Simulation summary

FeB-type HfSi (space group Pnma, orthorhombic), dilute-limit In incorporation; PBEsol; heat of solution of In 1.10 eV; heat of solution of In at saturation 1.10 eV; change of volume by one atom of In 10.3 Å³
Co8Pd (space group I4/mmm), dilute In solute; r2SCAN; heat of solution of In 0.61 eV; heat of solution of In at saturation 2.53 eV; change of volume by one atom of In 3.0 Å³
MoPt₃Si₄ (space group Pnma, orthorhombic), dilute-limit In incorporation; r2SCAN; heat of solution of In 0.29 eV; heat of solution of In at saturation 0.79 eV; change of volume by one atom of In 7.5 Å³